Computed values

Formula & Space group & Method & Result \\
\hline
CuCs3TeS9 & Cmce & r²SCAN+rVV10 & Cs 5p orbital occupancy per atom 6.0; occupied Cs 5p band centre relative to the VBM -8.47 eV; Cu 3d orbital occupancy per atom 9.7; occupied Cu 3d band centre relative to the VBM -1.67 eV; Te 5s orbital occupancy per atom 1.7; occupied Te 5s band centre relative to the VBM -12.51 eV \\
Cr2Ni9Rh & P4/mmm & DFT-r2SCAN & Cr 3d orbital occupancy per atom 5.2; chromium 3d band centre (filled states only, Fermi level at zero) -1.90 eV; Ni 3d orbital occupancy per atom 8.8; nickel 3d band centre (filled states only, Fermi level at zero) -2.27 eV; Rh 4d orbital occupancy per atom 8.4; rhodium 4d band centre (filled states only, Fermi level at zero) -3.33 eV \\
Cs2PaPu2Se6 & C2/m & r²SCAN+rVV10 & Cs 5p orbital occupancy per atom 6.0; occupied Cs 5p band centre relative to the VBM -9.57 eV; Pa 6d orbital occupancy per atom 2.4; Pa 5f orbital occupancy per atom 1.8; occupied Pa 5f band centre relative to the VBM -1.03 eV; Pu 6d orbital occupancy per atom 2.0 \\
Zn2Rh3Hf2 & C2/m & DFT-r2SCAN & Hf 5d orbital occupancy per atom 3.0; hafnium 5d band centre (filled states only, Fermi level at zero) -2.99 eV; Rh 4d orbital occupancy per atom 8.4; rhodium 4d band centre (filled states only, Fermi level at zero) -2.88 eV; Zn 3d orbital occupancy per atom 9.9; zinc 3d band centre (filled states only, Fermi level at zero) -7.34 eV \\